DFT results

## Ca<sub>3</sub>Pd<sub>2</sub>As<sub>4</sub> (calcium palladium arsenide) (C2/m)
PBEsol results
ΔH<sub>f</sub>: -0.91 eV per atom

## LiNbO3-type ZnPbO<sub>3</sub>, neutral missing Zn atom (v<sub>Zn</sub>), 40-atom cell, chemical potentials of the pure elements
MS0 results
remark: doubtful: it includes the strain energy of another functional's geometry
defect formation enthalpy ΔH<sub>f</sub>: 5.41 eV

## CoC<sub>4</sub>N<sub>2</sub>H<sub>4</sub>Cl<sub>2</sub>, P on the C site (P<sub>C</sub>) in a sheet, 1-in-8 replacement
HSE06 results
remark: doubtful: the run may have ended in a false, metastable or unconverged electronic or spin state
calculated max. energy gap near E<sub>F</sub>: 1.585 eV
calculated energy gap between occupied and unoccupied states: 1.585 eV
net μ<sub>spin</sub> per cell: 3 Bohr magnetons
maximum local spin moment: 0.988 Bohr magnetons

## PtCu<sub>5</sub>Zn<sub>6</sub> intermetallic (Immm), neutral missing Cu atom (v<sub>Cu</sub>) (site 3 of 3), 36-atom cell, chemical potentials of the pure elements
HSE06 results
remark: doubtful: it includes the strain energy of another functional's geometry
defect formation enthalpy ΔH<sub>f</sub>: 0.56 eV

## orthorhombic barium metasilicate, vanadium on the Si site, 1-in-8 replacement
r²SCAN results
energy of substitution: 1.58 eV

## SnTe (Pnma), sheet, 1 layer
r²SCAN results
remark: doubtful: it includes the strain energy of another functional's geometry
ΔH<sub>f</sub>: -0.18 eV per atom

## SiO2 (Ibam), V substituting for Si (site 2 of 2), 1 in 12
LDA+U results
net μ<sub>spin</sub> per cell: 1 Bohr magnetons
maximum local spin moment: 0.942 Bohr magnetons

## Rh5Sn (Cmmm)
r²SCAN results
unit-cell parameter a: 3.873 Å
length of lattice vector b: 11.65 Å
unit-cell parameter c: 3.892 Å
calculated density: 11.98 g cm⁻³
average nearest-neighbor distance ⟨d<sub>NN</sub>⟩: 2.695 Å
shortest nearest-neighbor distance: 2.655 Å